DFT results

At the HSE06 level, a HgRbSbSe3(001) slab (P2_1/c, no. 14) (thickness t = 12.6 Å) shows a mean distance to the nearest neighbour of 2.676 Å, a distance between the film's outermost nuclei of 13.18 Å and a shortest distance between two atoms of 2.401 Å.

According to r2SCAN, the (010) surface of W4Mo2C3 (Cm) (9.0 Å film) has a mean distance to the nearest neighbour of 2.061 Å, a distance between the film's outermost nuclei of 7.646 Å and a shortest distance between two atoms of 1.993 Å.

At the HSE06 level, the (010) surface of Al3P2Sb (Imm2) (12.1 Å film) shows a mean distance to the nearest neighbour of 2.400 Å, a distance between the film's outermost nuclei of 10.46 Å and a shortest distance between two atoms of 2.342 Å.

According to r2SCAN, the (111) surface of L12 TaRh3 (Pm-3m) (17.8 Å film) has a mean distance to the nearest neighbour of 2.661 Å, a distance between the film's outermost nuclei of 15.54 Å and a shortest distance between two atoms of 2.608 Å.

According to r2SCAN, the (11-20) surface of SrHfB2C2 (P-3m1) (4.4 Å film) has a mean distance to the nearest neighbour of 1.960 Å, a distance between the film's outermost nuclei of 4.476 Å and a shortest distance between two atoms of 1.559 Å.

According to PBEsol, a (110) slab of tantalum niobium silicide TaNbSi (thickness ≈ 9 Å, indexed as {112} in the underlying tetragonal cell, W substituted for the outermost Ta) has a mean distance to the nearest neighbour of 2.580 Å, a height between the outermost atoms of 6.935 Å and a distance from a replaced site to the nearest atom of the rest of the film of 2.557 Å.

According to r2SCAN, a (0001) slab of cobalt silicide Co2Si3 (P-3m1, no. 164) (thickness t = 9.3 Å) has a mean distance to the nearest neighbour of 2.284 Å, a distance between the film's outermost nuclei of 7.850 Å and a shortest distance between two atoms of 2.258 Å.

According to r2SCAN, a (010) slab of barium copper oxide Ba3Cu2O5 (Immm, no. 71) (thickness t = 8.1 Å) has a mean distance to the nearest neighbour of 2.104 Å, a distance between the film's outermost nuclei of 6.904 Å and a shortest distance between two atoms of 1.822 Å.

According to r2SCAN, the (11-20) surface of MgTi2C (R3m) (7.7 Å film) has a mean distance to the nearest neighbour of 2.282 Å, a distance between the film's outermost nuclei of 6.070 Å and a shortest distance between two atoms of 1.965 Å.

According to PBEsol, the (11-20) surface of CoNi (P-6m2) (4.9 Å film) has a mean distance to the nearest neighbour of 2.370 Å, a distance between the film's outermost nuclei of 3.526 Å and a shortest distance between two atoms of 2.346 Å.

At the r2SCAN level, the (0001) surface of Pt3Sn (P63/mmc) (9.2 Å film) shows a mean distance to the nearest neighbour of 2.807 Å, a distance between the film's outermost nuclei of 7.124 Å and a shortest distance between two atoms of 2.799 Å.

At the HSE06 level, the (100) surface of AuTlS2 (P4/mbm) (7.4 Å film) shows a mean distance to the nearest neighbour of 2.575 Å, a distance between the film's outermost nuclei of 5.977 Å and a shortest distance between two atoms of 2.346 Å.

At the r2SCAN level, an AsGaInN(11-20) slab (R3m, no. 160) (thickness t = 5.6 Å) shows a mean distance to the nearest neighbour of 2.118 Å, a distance between the film's outermost nuclei of 4.905 Å and a shortest distance between two atoms of 1.853 Å.

According to HSE06+D3, a 2D sheet of F2O6P2Ti (P-3m1, no. 164) (2-layer slab) has a mean distance to the nearest neighbour of 1.546 Å, a height between the outermost atoms of 12.27 Å and a mean spacing of the layers of 6.143 Å.

At the PBEsol level, a (110) slab of Ir5CoAl4 intermetallic (approx. thickness 8 Å, Ni instead of the outermost Co) shows a mean distance to the nearest neighbour of 2.527 Å, a height between the outermost atoms of 6.650 Å and a distance from a replaced site to the nearest atom of the rest of the film of 2.548 Å.

According to PBEsol, a (001) slab of CrRu2 intermetallic (C2/m, no. 12) (thickness t = 6.0 Å) has a mean distance to the nearest neighbour of 2.503 Å, a distance between the film's outermost nuclei of 4.315 Å and a shortest distance between two atoms of 2.484 Å.

At the PBEsol level, a (001) slab of westerveldite (iron monoarsenide) (thickness t = 5.9 Å) (remark: not the ground state) shows a mean distance to the nearest neighbour of 2.332 Å, a distance between the film's outermost nuclei of 5.332 Å and a shortest distance between two atoms of 2.288 Å.

According to r2SCAN, a (110) slab of Ti2MoAl intermetallic (P4/mmm, no. 123) (thickness t = 11.4 Å) has a mean distance to the nearest neighbour of 2.689 Å, a distance between the film's outermost nuclei of 9.317 Å and a shortest distance between two atoms of 2.619 Å.

According to r²SCAN+D3(BJ), a 2D sheet of I7Nb3Te (P3m1, no. 156) (layer number N = 1) has a mean distance to the nearest neighbour of 2.815 Å, a height between the outermost atoms of 3.939 Å and a lattice constant a of 7.675 Å.

According to r2SCAN, a (100) slab of SrIr2In2 intermetallic (I4/mmm, no. 139) (thickness t = 4.5 Å) has a mean distance to the nearest neighbour of 2.652 Å, a distance between the film's outermost nuclei of 2.462 Å and a shortest distance between two atoms of 2.392 Å.

According to r2SCAN, the (10-11) surface of SrRu2O6 (P-31m) (6.8 Å film) has a mean distance to the nearest neighbour of 1.899 Å, a distance between the film's outermost nuclei of 5.700 Å and a shortest distance between two atoms of 1.740 Å.

According to r2SCAN, a (11-20) slab of BaPdAgZn intermetallic (R3m, no. 160) (thickness t = 4.5 Å) has a mean distance to the nearest neighbour of 2.727 Å, a distance between the film's outermost nuclei of 2.540 Å and a shortest distance between two atoms of 2.455 Å.

According to PBEsol, a (11-20) slab of Ir3Co intermetallic (R-3m, no. 166) (thickness t = 4.0 Å) has a mean distance to the nearest neighbour of 2.474 Å, a distance between the film's outermost nuclei of 2.532 Å and a shortest distance between two atoms of 2.286 Å.

At the r2SCAN level, a (100) slab of Y3Sn7 intermetallic (Cmmm, no. 65) (thickness t = 6.5 Å) (remark: doubtful: the cells may differ in a second way, such as a distortion that only some of them made, so their differences needn't come from the stated change) shows a mean distance to the nearest neighbour of 3.089 Å.

At the HSE06 level, a (11-20) slab of cesium copper antimonide Cs5CuSb2 (R-3m, no. 166) (thickness t = 9.5 Å) shows a mean distance to the nearest neighbour of 3.201 Å, a distance between the film's outermost nuclei of 7.395 Å and a shortest distance between two atoms of 2.519 Å.

According to PBEsol, a (101) slab of zirconium manganese antimonide Zr5MnSb2 (I4/mcm, no. 140) (thickness t = 12.2 Å) has a mean distance to the nearest neighbour of 2.692 Å, a distance between the film's outermost nuclei of 10.87 Å and a shortest distance between two atoms of 2.208 Å.

According to r2SCAN, a (100) slab of magnesium tantalum germanide MgTaGe (P4/nmm, no. 129) (thickness t = 11.9 Å) has a mean distance to the nearest neighbour of 2.695 Å, a distance between the film's outermost nuclei of 10.13 Å and a shortest distance between two atoms of 2.596 Å.

At the r2SCAN level, the (11-20) surface of KNaTeBr6 (P312) (7.3 Å film) shows a mean distance to the nearest neighbour of 2.774 Å, a distance between the film's outermost nuclei of 7.616 Å and a shortest distance between two atoms of 2.589 Å.

According to r2SCAN, a (010) slab of sodium mercury fluoride Na2HgF4 (C2/m, no. 12) (thickness t = 5.1 Å) has a mean distance to the nearest neighbour of 2.121 Å, a distance between the film's outermost nuclei of 3.735 Å and a shortest distance between two atoms of 2.026 Å.

According to HSE06, a (101) slab of francium cadmium phosphide FrCdP (P4/nmm, no. 129) (thickness t = 8.0 Å) has a mean distance to the nearest neighbour of 2.930 Å, a distance between the film's outermost nuclei of 7.034 Å and a shortest distance between two atoms of 2.514 Å.

At the PBEsol level, a (001) slab of Mo2Pd3 intermetallic (t_film ≈ 10 Å, surface ∥ parent {100}_cubic, outermost Pd → Ni) shows a mean distance to the nearest neighbour of 2.557 Å, a height between the outermost atoms of 7.346 Å and a distance from a replaced site to the nearest atom of the rest of the film of 2.517 Å.

According to r2SCAN, a (110) slab of SrCa2Au3 intermetallic (P4/mmm, no. 123) (thickness t = 10.3 Å) has a mean distance to the nearest neighbour of 3.019 Å, a distance between the film's outermost nuclei of 8.247 Å and a shortest distance between two atoms of 2.961 Å.